DFT results

lone hafnium atom on a free-standing one-layer 1T-TiS₂ membrane with two S vacancies, one in each face and as near each other as possible
functional: r2SCAN+rVV10
remark: not checked against measurements; the empty opening is metastable; at its deepest site the atom has taken the place of one Ti, which it pushed off; a lower state that displaces an atom of the sheet isn't counted
penetration barrier through the sheet from the most stable site: 1.45 eV

lone Sb atom on a substrate-free pristine 1T-ZrS₂ single layer
functional: rev-vdW-DF2 on r2SCAN+rVV10 geometries
remark: not checked against measurements
penetration barrier through the sheet from the most stable site: 2.57 eV

lone yttrium atom on a free-standing one-layer 1T-PtS₂ membrane with two S vacancies, one in each face and as near each other as possible
functional: RPBE on r2SCAN+rVV10 geometries
remark: not checked against measurements; the empty opening is metastable; leaving the opening costs more; a lower state that displaces an atom of the sheet isn't counted
penetration barrier through the sheet from the most stable site: 1.54 eV

single Ta atom on freestanding monolayer 1H-MoSe₂ with one Mo and three adjacent Se atoms removed from the upper face
functional: RPBE on r2SCAN+rVV10 geometries
remark: not checked against measurements; leaving the opening costs more
penetration barrier through the sheet from the most stable site: 1.40 eV